a-InGaZnO₄ (cooling rate 270 K/ps), O atom (neighbours Zn at 1.92 Å (which has 5 O), Zn at 1.97 Å (4 O), In at 2.02 Å (5 O); 3.97 Å from the defect) at an O vacancy holding one H (charge -1; as H on metal; the missing O was bonded to 1 In, 1 Ga and 1 Zn; nearest metals Zn at 1.5 Å, Ga at 2.0 Å, In at 2.8 Å, In at 3.2 Å and Ga at 3.3 Å) by HSE06 on r2SCAN geometries (remark: such values missed their lab check; a learned potential made the glass; it may ionize in a larger cell; metals trap two of the electrons, and in HSE06 such forms are almost never as stable as charge +1; the sign means little, as η is near 1) → ¹⁷O quadrupole coupling C_Q (eQV_zz/h) -2.77 MHz, asymmetry η_Q of the quadrupole coupling tensor 0.86